First-principles data

* α-cristobalite SiO2(101) at a single-silanol coverage of 4.9 groups/nm², etch step (*O)3SiCl + H2O(g) → (*O)2SiCl(OH) + *OH (H2O breaking the Si-O back bond), periodic slab with a lateral area of 1.63 nm²: RPBE//r²SCAN+rVV10 (remark: r2SCAN+rVV10 missed its lab check on barriers; a higher saddle may lie on the way) activation energy from the adsorbed state 1.84 eV, E(TS) − E(separated reactants) 1.51 eV, reverse barrier height 1.16 eV